Computed values

We ran HSE06 on an O vacancy in an orthorhombic-phase Hf0.5Zr0.5O2 stack with TiN(111) top and bottom electrodes and an additional 5.6 O atoms/nm² (orthorhombic Hf0.5Zr0.5O2 side of interface 2, 6.7 Å from the outer electrode plane, site with 2 Hf and 2 Zr nearest neighbors, sheet density 6.3×10¹³ cm⁻²) (remark: one site in one model; includes a false magnetism of the electrode; not checked against measurements) and found that its formation energy at the electrode's Fermi level (against O2 molecules) is 6.27 eV, its scavenging energy to move this site's O into the electrode (negative if favourable) (between the electrode's inner atoms) is 7.35 eV, its scavenging energy to move this site's O into the electrode (negative if favourable) (in a vacancy of N that the electrode already has) is 1.82 eV and its energy to move this site's O to the nearer interface (negative if favourable) is 2.42 eV.